Computed values

At the r2SCAN level, an Al_Si substitutional defect at the Σ5 (310)[001] symmetric tilt GB in CoSi2 (fluorite) (substituting for Si 1.1 Å from the boundary plane, one solute atom per 0.89 nm²) (remark: not checked against measurements) shows a solute binding energy relative to a substitutional site in bulk CoSi2, negative if bound of -0.34 eV.